Computed values

When Np2NaF9 (Pnma) is calculated with r2SCAN+U, the ΔHf is -3.8 eV per atom.

When YAg(SO4)2 (R-3) is calculated with r2SCAN meta-GGA, the ΔHf is -1.9 eV per atom.

We ran r2SCAN+rVV10 on C12H8Cu2N4S3 (P2/c) and found that its ΔHf is 0.1 eV per atom.

We ran r2SCAN+rVV10 on LaSr3As3 (P213) and found that its ΔHf is -1.5 eV per atom.

We ran r2SCAN meta-GGA on Al2Mo2V5 (P-1) and found that its ΔHf is -0.1 eV per atom.

We ran r2SCAN meta-GGA on Ga6Cu6Mg (Immm) and found that its ΔHf is -0.1 eV per atom.

When UAg2Tl2Te4 (C2/m) is calculated with r2SCAN+rVV10, the ΔHf is -0.5 eV per atom.

When Ag2RuLa5 (Pbam) is calculated with r2SCAN meta-GGA, the ΔHf is -0.3 eV per atom.

We ran r2SCAN meta-GGA on Na4RhPu3S8 (R-3m) and found that its ΔHf is -1.6 eV per atom.

We ran r2SCAN+rVV10 on C16H13BrFN3O2S (P-1) and found that its ΔHf is -0.1 eV per atom.

When Ni5Y2Ge3 (Cmc21) is calculated with r2SCAN meta-GGA, the ΔHf is -0.6 eV per atom.

When HgIn2Te3Se (P1) is calculated with r2SCAN+rVV10, the ΔHf is -0.4 eV per atom.

When Al6PtMg2 (P-3m1) is calculated with r2SCAN meta-GGA, the ΔHf is -0.3 eV per atom.

We ran r2SCAN meta-GGA on Zn4AuPtLa2 (Amm2) and found that its ΔHf is -0.7 eV per atom.

We ran r2SCAN meta-GGA on CoUP2 (P4/nmm) and found that its ΔHf is -0.9 eV per atom.

When Rb2PaO4 (I4/mmm) is calculated with r2SCAN meta-GGA, the ΔHf is -2.7 eV per atom.